Task: estimate the r²SCAN+rVV10 result for yttrium gallium selenide (YGaSe3) in #156 (remark: doubtful: it includes the strain energy of another functional's geometry).
Answer: formation energy -1.38 eV/atom

Task: estimate the PET-OMAD-S (machine-learned potential) result for W3Ru5 in P-6m2.
Answer: elastic constant C44 119.5 GPa, Poisson's ratio (Hill average) 0.339, longitudinal speed of sound in a polycrystal 5.636 km/s, transverse speed of sound in a polycrystal 2.780 km/s and elastic Debye temperature 383.4 K

Q: What does DFT-HSE06 give for CdZnHg2STe3 in #38?
A: The calculated smallest direct gap is 0.668 eV.

Q: What does DFT (LDA) give for Cs2HgClBr3 in #71 (under biaxial strain of -1% in the (100) plane)?
A: The volume is 34.9 Å³/atom.

Task: estimate the DFT (LDA) result for BeO in F-43m.
Answer: static dielectric constant 6.8
Measurements on BeO (P63mc) find a static permittivity of 6.7 (at 10 GHz).

Task: estimate the WC result for SrCa2NP in #123.
Answer: calculated band gap 0.34 eV

Task: estimate the GW (G0W0@r²SCAN) result for calcium zinc oxide (Ca2ZnO3) in #71.
Answer: calculated band gap 4.61 eV

Q: What does DFT-PBEsol give for cesium strontium bismuth arsenide (Cs2Sr2BiAs) in #99 (remark: doubtful)?
A: The mean electronic relative permittivity is 6.814, the mean lattice thermal conductivity at 300 K is 0.545 W/(m K), the lattice thermal conductivity across the c axis at 300 K is 0.633 W/(m K), the lattice thermal conductivity along the c axis at 300 K is 0.370 W/(m K), the mean lattice thermal conductivity at 300 K with a single isotope of each element is 0.546 W/(m K) and the long-wavelength refractive index (mean over directions) is 2.610.

Task: estimate the DFT-r2SCAN result for indium niobium oxide (InNbO4) in #14.
Answer: lowest optical phonon at the zone centre (negative if imaginary) -115.9 cm⁻¹, mean electronic relative permittivity 5.262 and long-wavelength refractive index (mean over directions) 2.294

Q: What does DFT-PBEsol give for YAgNiB2C in I-4m2?
A: The resistivity times mean free path, ρλ (in the basal plane) is 9.631 10⁻¹⁶ Ω m², the resistivity times mean free path, ρλ (along c) is 15.28 10⁻¹⁶ Ω m², the Poisson's ratio (Hill average) is 0.329, the longitudinal speed of sound in a polycrystal is 6.216 km/s, the transverse speed of sound in a polycrystal is 3.142 km/s and the elastic Debye temperature is 458.6 K.

Q: What does DFT (LDA) give for gallium aluminum arsenide (GaAl5As6) in #21?
A: The volume is 22.3 Å³/atom.

Task: estimate the PET-OMAD-S (machine-learned potential) result for HfZrW2Ge2 in I4mm.
Answer: shear modulus (Hill average) 52.25 GPa, Young's modulus (Hill average) 142.3 GPa, elastic constant C11 196.6 GPa, elastic constant C12 175.7 GPa, elastic constant C13 124.4 GPa and elastic constant C33 305.0 GPa

Task: estimate the DFT-HSE06 result for beta-Sn in I41/amd.
Answer: lowest optical phonon at the zone centre (negative if imaginary) 47.12 cm⁻¹

Task: estimate the optB88-vdW result for rubidium magnesium cadmium fluoride (Rb2MgCdF6) in #225 (under biaxial strain of +0.75% in the (001) plane).
Answer: calculated smallest direct gap 5.191 eV

Q: What does M05-2X give for MgHgSi2As4 in #82 (constrained to the MgHgSi2P4 lattice)?
A: The calculated smallest direct gap is 3.872 eV.

Task: estimate the SevenNet-l3i5 (machine-learned potential) result for the Ba-Y-Li-Ag compound Ba2Y2LiAg3 in #107.
Answer: volume 30.4 Å³/atom

Q: What does OFR2 give for GaAl3P3Sb in #25 (remark: doubtful)?
A: The hole mass (harmonic mean over directions) is 0.378 m_e.

Task: estimate the DFT-r2SCAN result for lanthanum yttrium oxide (LaYO3) in #148.
Answer: calculated band gap 4.53 eV

Task: estimate the DFT-PBEsol result for the Ta-Cr-Ir compound TaCrIr10 in #12.
Answer: volume 14.1 Å³/atom

Q: What does DFT-r2SCAN give for rubidium sodium telluride (RbNaTe) in #129?
A: The electron effective mass is 0.24 m_e.

Task: estimate the DFT-HSE06 result for Sr2RuBO6 in #225 (remark: not the ground state).
Answer: magnetic moment 0.30 μB/atom

Q: What does GAM give for MoNb2CN2 in I4/mmm?
A: The formation energy is -0.02 eV/atom.

Q: What does r²SCAN+SOC give for In2PSb in #160?
A: The volume is 30.3 Å³/atom.

Q: What does DFT-PBEsol give for calcium lead hafnium oxide (CaPbHf2O6) in #44?
A: The formation energy is -2.98 eV/atom.